DFT results

## N on O's site in amorphous In-Ga-Zn oxide (In:Ga:Zn = 3:1:2), at an O site originally bonded to In at 2.07 Å, In at 2.13 Å, In at 2.15 Å
HISS results
remark: a learned potential made the glass; not checked against measurements, and a related check on crystals missed; a single hole may be bound too weakly; one site in one model; includes a lasting rearrangement of the glass
(0/+) charge transition level below the CBM: 1.26 eV
(0/+) charge transition level above the VBM: 1.96 eV

## a-ZrO2, reaction Zr-O + NH3 → Zr-NH2 + H-O of one molecule with one Zr-O bond, for one 2.02 Å Zr–O bond chosen for its low-energy transition state, attacked Zr coordinated by 6 O, leaving O by 3 Zr, Zr–O–Zr angles 130° and 132° to that bond
r2SCAN+rVV10 results
remark: barely checked against measurements; a learned potential made the glass; other bonds change too; probably about 0.2 eV too low, to judge by coupled cluster on molecules; the search is unsure in glasses with a metal; includes the molecule's move from another atom, where it may react more easily; the attacked bond doesn't fully break
E_act with respect to the molecule's most favorable state next to the bond: 0.76 eV